| compound | case | method | remark | adiabatic ionization energy (AIE) [eV] |
|---|---|---|---|---|
| gaseous CoI(CO) | name: carbonyliodocobalt | ωB97M-V//ωB97X-D3(BJ) | not checked against measurements; a ground state's spin is unsure | 8.45 |